According to DFT-r2SCAN, orthorhombic Pb<sub>3</sub>Se<sub>4</sub> [Pbam, #55] (remark: without LO-TO splitting) has a top zone-centre optical mode of 162 cm^-1.

At the B1WC level, orthorhombic In<sub>2</sub>AlBAs<sub>4</sub> [Amm2, #38] (at 3 GPa) shows a volume of 21.6 Å³/atom.

At the DFT-r2SCAN level, tetragonal RhCu<sub>2</sub>Ga [P4/mmm, #123] (remark: without LO-TO splitting) shows a top zone-centre optical mode of 246 cm^-1.

According to WC, trigonal HfW<sub>2</sub>SiC<sub>4</sub> [P3m1, #156] has a volume of 12.9 Å³/atom.

At the DFT-PBEsol level, rhombohedral B<sub>7</sub>NP<sub>6</sub> [R3, #146] shows a single-crystal elastic constant C13 of 51.37 GPa, a single-crystal elastic constant C33 of 461.3 GPa, a single-crystal elastic constant C44 of 162.0 GPa, a Poisson's ratio (Voigt–Reuss–Hill average) of 0.141, a calculated Vickers hardness (empirical relation) of 26.50 GPa and a polycrystalline longitudinal sound velocity of 11.67 km s⁻¹.

According to DFT-r2SCAN, pyrite-type magnesium peroxide (-1% biaxial strain in the (001) plane) has an E<sub>strain</sub> of 1.816 meV per atom and an average in-plane stress (σ<sub>xx</sub> + σ<sub>yy</sub>)/2 (tensile > 0) of -3.146 GPa.

According to GFN1-xTB (tight binding), cubic TiRh<sub>7</sub> [Fm-3m, #225] (+3% biaxial strain in the (001) plane) (remark: without LO-TO splitting) has a top zone-centre optical mode of 210 cm^-1.

At the DFT-PBEsol level, tetragonal BaZn<sub>2</sub>GaGe [I-4m2, #119] (on the lattice of BaAu2GaGe) shows a (ρλ)_c of 20.27 10⁻¹⁶ Ω m².

According to PBEsol+D3(BJ), SrAlF6 [Fm-3m] has a volume of 18.4 Å³/atom.

At the rVV10 level, monoclinic LuSbI<sub>6</sub> [C2, #5] shows a CBM effective mass of 0.82 mₑ.

According to DSH, orthorhombic WO<sub>3</sub> (tungsten(VI) oxide) [Pbcn, #60] (-0.5% uniaxial strain along [100]) has a computed electronic band gap of 3.49 eV. Measurements on unstrained WO3 (phase not stated) find a band gap of 2.8 eV (orthorhombic).

At the DFT-r2SCAN level, orthorhombic MoCo [Pmma, #51] shows an a of 4.231 Å, a lattice parameter b of 2.616 Å, a length of lattice vector c of 4.568 Å, a ρ<sub>calc</sub> of 10.17 g/cm³ and a mean distance to the closest neighbouring atom of 2.571 Å.

At the PET-MAD-S 1.6+D3(BJ) (machine-learned potential) level, tetragonal AcZn<sub>2</sub>PN<sub>4</sub> [I-42m, #121] (+0.75% biaxial strain in the (100) plane) shows an E<sub>strain</sub> of 1.007 meV per atom and an average in-plane stress (σ<sub>xx</sub> + σ<sub>yy</sub>)/2 (tensile > 0) of 1.716 GPa.

At the DFT-HSE06 level, cubic Sc<sub>2</sub>GaAl [Fm-3m, #225] (remark: without LO-TO splitting) shows a top zone-centre optical mode of 283 cm^-1.

At the BEEF-vdW level, β-molybdenum disilicide [P6<sub>2</sub>22, #180] (-1.2% biaxial strain in the (10-10) plane) shows a wavenumber of the lowest-lying optical phonon at the Brillouin zone centre (negative if imaginary) of 193.1 cm^-1.

According to BLYP, WC-type HfS [P-6m2] (-1.2% biaxial strain in the (11-20) plane) has a volume of 17.9 Å³/atom.

According to HSE06+D3(BJ), rhombohedral MgAcGeBr [R-3m, #166] (at 0.5 GPa) has a volume of 29.0 Å³/atom.

According to PBEsol on HSE06 bands + SOC, tetragonal YScIn<sub>2</sub>N<sub>4</sub> [P4mm, #99] (-2% uniaxial strain along [001]) has a μ<sub>e</sub> along the stress axis at 300 K of 0.001 cm² V⁻¹ s⁻¹, a μ<sub>h</sub> (300 K, directional average) of 60.77 cm² V⁻¹ s⁻¹ and an average hole mobility perpendicular to the stress at 300 K of 42.06 cm² V⁻¹ s⁻¹.

According to DFT-PBEsol, tetragonal LuZr<sub>2</sub>N<sub>3</sub> [I4/mmm, #139] has a bulk resistivity at room temperature of 14.9 μΩ cm.

According to DFT (LDA), monoclinic CoCu<sub>2</sub> [C2/m, #12] (on the lattice of IrCu2) has a net magnetic moment μ of 0.53 μB/atom.

At the DFT-r2SCAN level, hexagonal V<sub>2</sub>GeN [P6<sub>3</sub>/mmc, #194] shows a volume of 11.6 Å³/atom.

According to DFT-HSE06, Al4P3As [P3m1] has a wavenumber of the lowest-lying optical phonon at the Brillouin zone centre (negative if imaginary) of 72.22 cm^-1.

At the HISS level, tetragonal Ti<sub>2</sub>Rh [I4/mmm, #139] (-3.6% biaxial strain in the (001) plane, other dimensions held) shows an average Fermi velocity of 6.198 10⁵ m/s, an E<sub>strain</sub> of 62.09 meV per atom and an average in-plane stress (σ<sub>xx</sub> + σ<sub>yy</sub>)/2 (tensile > 0) of -20.16 GPa.

At the DFT-HSE06 level, Pb3GeSSe3 [Cm] shows a ρ<sub>calc</sub> of 7.270 g/cm³, a mean distance to the closest neighbouring atom of 2.791 Å, an a of 14.35 Å, a lattice parameter b of 4.215 Å, a length of lattice vector c of 7.358 Å and an angle between the a and c axes of the conventional cell of 98.65 °.

At the PET-MAD-S 1.6 (machine-learned potential) level, tetragonal Mg<sub>2</sub>PdH<sub>4</sub> [I4/mmm, #139] (remark: without LO-TO splitting) shows a top zone-centre optical mode of 2075 cm^-1.

At the PBE0 level, chalcopyrite cadmium germanium phosphide [I-42d, #122] (-1% biaxial strain in the (001) plane) shows a computed electronic band gap of 2.43 eV. Measurements on unstrained CdGeP2 (I-42d) find a band gap of 1.8 eV (0 K).

At the DFT-r2SCAN level, trigonal Al<sub>8</sub>N<sub>5</sub>P<sub>3</sub> [P3m1, #156] shows a DOS within ~0.4 eV of E<sub>F</sub> of 0.041 states/eV per atom.

According to DFT-PBEsol, rhombohedral Pb<sub>3</sub>ZnSe<sub>2</sub>Te<sub>2</sub> [R-3m, #166] has a volume of 28.0 Å³/atom.

According to r2SCAN+rVV10, tetragonal Ti<sub>3</sub>MoRh<sub>2</sub> [P4/mmm, #123] has a volume of 14.9 Å³/atom.

At the r2SCAN+SOC level, monoclinic BeCu<sub>2</sub>SnSe<sub>2</sub>S<sub>2</sub> [C2, #5] shows a volume of 19.9 Å³/atom.

At the PBE0 level, tetragonal Cs<sub>2</sub>CuAuI<sub>6</sub> [I4/mmm, #139] shows a computed minimum direct energy gap of 2.134 eV.

According to BEEF-vdW, orthorhombic BeCu<sub>2</sub>Br<sub>2</sub>Cl<sub>2</sub> [Fmm2, #42] (remark: doubtful) has a hole effective mass (harmonic mean over directions) of 2.030 mₑ.